Calculated properties

- V_O in a-InGaZnO4, N = 168 atoms, sample 1: r2SCAN meta-GGA (remark: a learned potential made the glass; not checked against measurements; the RPA puts such levels lower in energy) CTL (+2/0) depth from the CBM, most stable site at each charge -0.36 eV
- interstitial O in amorphous In-Ga-Zn oxide (In:Ga:Zn = 4:1:1), at a site where it rests at charge 0 as a peroxide ion, with O bonded to In at 2.21 Å, In at 2.24 Å, and O bonded to In at 2.16 Å, In at 2.19 Å, In at 2.36 Å: HSE06 hybrid DFT (remark: a learned potential made the glass; not checked against measurements, and a related check on crystals missed; a single hole may be bound too weakly; one site in one model; includes a lasting rearrangement of the glass) acceptor level (0/-) below Ec 0.25 eV, double acceptor level (-/2-) below Ec 1.04 eV, acceptor level (0/-) above Ev 1.96 eV, double acceptor level (-/2-) above Ev 1.16 eV